{"compound": "monoclinic CaY2Ni4Al2", "space_group": "C2/m", "method": "r2SCAN", "CIE L*": 78, "a*": 3, "b* value": -1, "CIELAB chroma C*": 3}
{"compound": "cubic Eu3SbN", "space_group": "Pm-3m", "method": "r²SCAN+rVV10", "shortest Eu–N bond length [Å]": 2.49, "shortest Eu–Sb bond length [Å]": 3.52}
{"compound": "orthorhombic Ag5Au6Sb", "space_group": "Immm", "method": "r2SCAN", "free-carrier plasma frequency [eV]": 5.47, "square root of the mean-square Fermi velocity [×10⁵ m/s]": 8.55, "ρ_0λ product [×10⁻¹⁶ Ω m²]": 14.9, "ω_p,min [eV]": 5.04, "maximum plasma energy ħω_p [eV]": 5.91, "ρλ along the most favorable axis [×10⁻¹⁶ Ω m²]": 13.0}
{"compound": "BaSrPt4Sn2", "space_group": "P-6m2", "method": "r2SCAN", "real part of the relative permittivity at 633 nm": -5.4, "imaginary part of the dielectric constant at a wavelength of 633 nm": 9.1}